Computed values

compound & functional & remark & log10 of the high-pressure rate constant in s⁻¹ (200 °C) & log10 of the high-pressure rate constant in s⁻¹ (300 °C) & log10 of the high-pressure rate constant in s⁻¹ (400 °C) \\
\hline
the gas-phase reaction BCl2(OEt) → BHCl2 + MeCHO & transition-state theory on CCSD(T)//PBE0-D3(BJ) & not checked against measurements & -14.0 & -9.2 & -5.8 \\
the gas-phase reaction SbH2Ph → SbH + C6H6 & transition-state theory on r²SCAN-D4//PBE0-D3(BJ) & not checked against measurements; the products need a change of spin & -1.9 & 0.7 & 2.5 \\
the gas-phase reaction SnH3(tBu) → SnH2 + isobutane & transition-state theory on r²SCAN-D4//PBE0-D3(BJ) & not checked against measurements; the program warned about an electronic state & -7.7 & -3.9 & -1.3 \\
gas-phase reaction La(OtBu)3 → La(OH)(OtBu)2 + Me2C=CH2 & transition-state theory on CCSD(T)//PBE0-D3(BJ) & not checked against measurements & -17.0 & -11.6 & -7.9 \\
gas-phase reaction BH2(NH2) → BH + NH3 & transition-state theory on ωB97M-V//PBE0-D3(BJ) & not checked against measurements; the saddle lies below the separated products; the program warned about an electronic state & -37.1 & -27.6 & -21.4 \\
gas-phase reaction GeMe3(NEtMe) → GeHMe3 + MeN=CHMe & transition-state theory on CCSD(T)//PBE0-D3(BJ) & not checked against measurements & -22.0 & -15.8 & -11.4 \\
gas-phase reaction BH2(NMe2) → BH3 + MeN=CH2 & transition-state theory on r²SCAN-D4//ωB97M-V & not checked against measurements; the saddle lies below the separated products & -11.0 & -6.6 & -3.5 \\
gas-phase reaction GeH3(SMe) → GeH2 + MeSH & transition-state theory on PBE0-D3(BJ) & not checked against measurements; the saddle lies below the separated products & -7.3 & -3.6 & -1.1 \\
the gas-phase reaction AsH2(OiPr) → AsH3 + Me2CO & transition-state theory on r²SCAN-D4//PBE0-D3(BJ) & not checked against measurements & -15.0 & -10.1 & -6.6 \\
gas-phase reaction AlMe2(nPr) → AlHMe2 + propene & transition-state theory on ωB97M-V//PBE0-D3(BJ) & not checked against measurements & -0.9 & 1.5 & 3.2 \\
gas-phase reaction In(vinyl)3 → InH(vinyl)2 + C2H2 & transition-state theory on r²SCAN-D4//PBE0-D3(BJ) & not checked against measurements & -9.0 & -4.8 & -1.9 \\
gas-phase reaction SiCl3(OtBu) → SiCl3(OH) + Me2C=CH2 & transition-state theory on ωB97M(2)//PBE0-D3(BJ) & not checked against measurements & -7.7 & -3.9 & -1.2 \\
the gas-phase reaction Bi(iPr)3 → BiH(iPr)2 + propene & transition-state theory on CCSD(T)//ωB97M-V & not checked against measurements & -10.6 & -6.3 & -3.4 \\
gas-phase reaction Mg(vinyl)2 → MgH(vinyl) + C2H2 & transition-state theory on ωB97M(2)//PBE0-D3(BJ) & not checked against measurements & -9.0 & -5.1 & -2.4 \\
gas-phase reaction GeH3(NEtMe) → GeH3(NHMe) + C2H4 & transition-state theory on ωB97M-V//PBE0-D3(BJ) & not checked against measurements & -16.8 & -11.5 & -7.8 \\
gas-phase reaction BH2(vinyl) → BH3 + C2H2 & transition-state theory on r²SCAN-D4//ωB97M-V & not checked against measurements; the saddle lies below the separated products & -7.8 & -3.6 & -0.6 \\
the gas-phase reaction Ta(NMe2)5 → TaH(NMe2)4 + MeN=CH2 & transition-state theory on PBE0-D3(BJ) & not checked against measurements; the saddle lies below the separated products & -4.7 & -1.5 & 0.7 \\
gas-phase reaction GaCl2(OMe) → GaHCl2 + HCHO & transition-state theory on ωB97M(2)//PBE0-D3(BJ) & not checked against measurements & -5.7 & -2.5 & -0.2 \\
gas-phase reaction Ga(NiPr2)3 → GaH(NiPr2)2 + iPrN=CMe2 & transition-state theory on ωB97M-V//PBE0-D3(BJ) & not checked against measurements & -4.4 & -1.4 & 0.7 \\
the gas-phase reaction AlH2I → AlH + HI & transition-state theory on CCSD(T)//ωB97M-V & not checked against measurements; the saddle lies below the separated products & -14.2 & -9.3 & -5.8 \\
gas-phase reaction BCl2(NHEt) → BCl2(NH2) + C2H4 & transition-state theory on ωB97M(2)//PBE0-D3(BJ) & not checked against measurements & -25.3 & -18.4 & -13.6 \\
gas-phase reaction InMe2(OtBu) → InMe2(OH) + Me2C=CH2 & transition-state theory on PBE0-D3(BJ) & not checked against measurements & -13.0 & -8.3 & -5.0 \\
gas-phase reaction Al(NEtMe)3 → AlH(NEtMe)2 + MeN=CHMe & transition-state theory on ωB97M-V//PBE0-D3(BJ) & not checked against measurements & -4.4 & -1.3 & 0.8 \\
gas-phase reaction InCl2(NHiPr) → InCl2(NH2) + propene & transition-state theory on PBE0-D3(BJ) & not checked against measurements & -14.7 & -9.8 & -6.3 \\
gas-phase reaction GaCl2(NHiPr) → GaHCl2 + HN=CMe2 & transition-state theory on ωB97M-V//PBE0-D3(BJ) & not checked against measurements & -3.5 & -0.6 & 1.5 \\
gas-phase reaction Ga(tBu)Cl2 → GaHCl2 + Me2C=CH2 & transition-state theory on CCSD(T)//PBE0-D3(BJ) & not checked against measurements & -9.5 & -5.6 & -2.9 \\
gas-phase reaction SiH3Me → SiH2 + CH4 & transition-state theory on PBE0-D3(BJ) & not checked against measurements & -18.0 & -12.4 & -8.5 \\
gas-phase reaction GaCl2(NMe2) → GaHCl2 + MeN=CH2 & transition-state theory on CCSD(T)//PBE0-D3(BJ) & not checked against measurements & -7.4 & -3.7 & -1.2 \\
the gas-phase reaction GeCl3(OEt) → GeHCl3 + MeCHO & transition-state theory on r²SCAN-D4//PBE0-D3(BJ) & not checked against measurements & -14.8 & -9.7 & -6.2 \\
gas-phase reaction Si(NEt2)(OMe)3 → SiH(OMe)3 + EtN=CHMe & transition-state theory on ωB97M-V//PBE0-D3(BJ) & not checked against measurements & -21.2 & -15.3 & -11.0 \\
gas-phase reaction SiEtCl3 → SiHCl3 + C2H4 & transition-state theory on CCSD(T)//PBE0-D3(BJ) & not checked against measurements & -27.0 & -20.1 & -15.2 \\
gas-phase reaction SbH2(NHMe) → SbH + MeNH2 & transition-state theory on r²SCAN-D4//PBE0-D3(BJ) & not checked against measurements; the products need a change of spin & -5.3 & -2.0 & 0.3 \\